DFT results

Compound; Space group; Case; Theory; Result
La2Co2GeSi; P4mm; double counting: fixed, kelvin: 600; PBEsol+DMFT at 600 K with a fixed double counting, paramagnetic; "charge gap of the paramagnetic DMFT solution 0.0 eV; DFT+DMFT mass enhancement factor 1.80; coefficient of the T-linear electronic heat capacity per formula unit in DMFT 29.4 mJ/(mol K²); largest persistent on-site moment along one axis in the paramagnetic DMFT solution 0.40 μB; largest equal-time local moment along one axis in DMFT 1.47 μB"
SrV3NSe4; Pmmn; -; r2SCAN+rVV10; calculated smallest valence-to-conduction band separation at the same k-point 0.40 eV
AuAl2TiS5; Pc; -; r2SCAN+rVV10; net magnetization 0.01 μB per atom
MgSnSb2; R3m; -; r2SCAN+rVV10; "rigidity modulus 15 GPa; Young's modulus of elasticity 39 GPa"